Compound; Symmetry; System; Method; Remark; Result
indium gallium zinc oxide (InGaZnO4); P2/m; P at the O position (P_O), with its cations ordered, on the O site with 3 In + 1 Zn neighbours at a mean 2.12 Å, net spin 1 μB at charge +4 and 0 μB at charge +3; r²SCAN; "it has rearranged away from the named sites; one charge is never the lowest (negative U); an unsure charge correction; such values missed their lab check"; Franck–Condon shift d_FC in charge state +4, from the geometry of charge state +3 1.10 eV
amorphous SiO2 film surface with an areal OH density of 4.1/nm²; -; "reaction [C4H9O3P]H* + HfCl4 → [C4H9O3P]HfCl3* + HCl at a full inhibitor layer of butylphosphonic acid (bound by BuPO3H2 + OH* → PC4H10O3* + H2O; 3.4 per nm²), 1.45 nm² cell, gas at 10 Pa"; transition-state theory on HSE06-D3(BJ)//r2SCAN+rVV10; "not checked against measurements; a chelated product may be lower; one patch of a glass that a learned potential made; the separated products may be too high; the slab has a lower form; with estimated vibrations"; "Arrhenius activation energy for desorption of the gaseous product at 250 °C 0.33 eV; 250 °C desorption rate constant of the gaseous product, as log10(k/s⁻¹) 12.2"
3C-SiC; -; Sr at the C position (Sr_C), charge +4, no free-carrier scattering, 1e20 defects/cm³; PBEsol (partly with r2SCAN force constants) + T-matrix and Boltzmann transport; "the same calculation in r2SCAN missed its lab check on dopants that give free carriers; from a small supercell, whose images affect the defect strongly; rough, as an atom is too loosely held to be harmonic"; "average mass-only phonon-defect scattering rate at 2 THz 0.67 ns⁻¹; average mass-only phonon-defect scattering rate at 3 THz 5.0 ns⁻¹; average mass-only phonon-defect scattering rate at 4 THz 30 ns⁻¹; average mass-only phonon-defect scattering rate at 6 THz 290 ns⁻¹; average mass-only phonon-defect scattering rate at 8 THz 85 ns⁻¹; average mass-only phonon-defect scattering rate at 12 THz 75 ns⁻¹"
hafnium oxide (HfO2); Pca2_1; Al at the Hf position (Al_Hf), charge 0, spin 1/2, about C1 symmetry, nucleus: O with 3 Hf at 2.02 to 2.10 Å, 2.8 Å from the atom with the most spin; HSE; "a lower, rearranged state exists; the electron may be partly the host's own"; "¹⁷O HFC principal value A_ii (lowest in magnitude) -0.28 MHz; intermediate-magnitude principal value of the ¹⁷O hyperfine tensor -0.38 MHz; ¹⁷O principal hyperfine coupling constant (largest in magnitude) -9.46 MHz; core-polarization contribution to the ¹⁷O isotropic hyperfine coupling constant 2.27 MHz"
the intermediate in the aqueous cleavage of the Si-Cl bond of Si(SiH3)3-Cl (a cluster model of silicon after a halogen's etch) by water (helped by HF); -; "3 further explicit waters, etchant at 1 mol/L, associative path; at this point: adduct"; ωB97M-V/SMD//B3LYP-D4; -; "Wiberg bond order (WBO) of the silicon–chlorine bond to the leaving group 0.35; IAO charge on the central Si atom 0.33 e; IAO partial charge of the leaving chlorine atom -0.64 e; Wiberg bond order (WBO) of the new silicon–oxygen bond 0.41"
CH3CH2CH2CH2* → CH3CH2CHCH2* + H* on Ru(10-15); -; -; r2SCAN+rVV10//rev-vdW-DF2; the same calculation in rev-vdW-DF2 missed its lab check; E_TS − E_IS, with the adsorbed reactant as initial state 0.05 eV
Si(110) surface with each topmost Si atom capped by one hydrogen atom; -; reaction Si2H6 → SiH2(SiH3)* + H* (opening one of the surface's Si-Si bonds), 1.25 nm² cell; r2SCAN+rVV10; this method missed its lab check on barriers; "barrier height measured from the adsorbed state 2.51 eV; transition-state level, with the zero of energy at the separated reactants 2.28 eV"
perovskite-structured SrSnO3; -; (111) film at +2% biaxial strain, space group P21/c, pseudocubic axes a ≤ b ≤ c, single domain at 0 K and fixed strain; DFT-LDA; not checked against measurements; "orientationally averaged static dielectric constant 16.9; static out-of-plane permittivity 15.5; static dielectric constant along a 16.3; b-axis static k value 16.3; static relative permittivity along the c axis 18.1"